crystal & case & method & remark & anharmonic wavenumber (Morse estimate) [cm-1] \\
\hline
(101) surface of α-cristobalite SiO$_2$ with 4.9 Q³ silanols/nm² & band of the O-H stretch of weakly hydrogen-bonded OH bonded to Si and Zn (one mode per cell) at the reacting site before the step Zn-O-H* + Hf(NMe2)4 → Zn-O-Hf(NMe2)3* + HNMe2 (earlier: ZnMe2 binds at O-H and loses Me as CH4, then H2O replaces the grafted group's Me with OH, releasing CH4), 1.6 nm² per periodic cell & r2SCAN+rVV10 & such values missed their lab check in r2SCAN+rVV10; rough for a hydrogen-bonded group & 3475 \\